amorphous HfO2 with 6.7 F per nm², surface Hf atom (bonded to 5 O and F, and to F of the adsorbate; 3.3 Å below the adsorbate-free surface's top heavy atom) beside intact adsorbed SiF4, coverage 0.84 per nm² / PBEsol ΔSCF on r2SCAN+rVV10 geometries (remark: its lab check passed, but had no case like this; one small patch, and a learned potential made the glass; the surface is metastable, as it has a lower form; its calibration, in a metal, may not carry over; a bond of the surface opens; less sure for a transition metal in a compound) / binding energy Eb of the hafnium 4f7/2 level with respect to the vacuum level of the surface without adsorbates (calibrated to one measured line): 22.16 eV